[HSE06 on r2SCAN geometries] amorphous indium gallium oxide with an atomic In:Ga ratio of 2:1, O atom (bonded to 3 In and 1 Ga; 3.89 Å from the defect) at an O vacancy (charge 0; the missing O was bonded to 2 In and 1 Ga; nearest metals In at 1.7 Å, Ga at 1.9 Å, In at 2.4 Å, In at 3.4 Å and In at 3.4 Å) (remark: such values missed their lab check; a learned potential made the glass; it may ionize in a larger cell): C_Q (e²qQ/h) of ¹⁷O = -3.49 MHz
[BEEF-vdW on rev-vdW-DF2 geometries] pristine (111) facet of Ir, ordered monolayer of the amine C18H39N (R-NH2 → RNH2*, R = octadecyl), 5.24 molecules/nm², 1 per cell (remark: this kind of calculation missed its lab check; such changes were mostly too negative): work function change upon coating = -3.60 eV
[DFT (LDA)] Sc+Mo co-substituted Hf₀.₅Zr₀.₅O₂ with the tetragonal P42/nmc structure (cation-site fractions: 12.5% Sc, 6.25% Mo), 0 GPa, Hf₁₃Zr₁₃Sc₄Mo₂O₆₄ quasirandom supercell, single configuration (remark: not checked against measurements): mean optical dielectric constant = 5.55
[DFT-HSE06] all-amorphous HfO₂-on-In₃GaZn₂O₈ stack, Hf atom (bonded to 5 O at 2.01 to 2.13 Å; 2.3 Å from the defect's centre; 1.0 Å into the amorphous HfO2 from the interface) at an O vacancy (charge 0; 0.4 Å into the amorphous HfO2 from the interface) in a stack (remark: one small model of the interface): ground-state intrinsic atomic orbital (IAO) charge on the hafnium atom = 1.54 e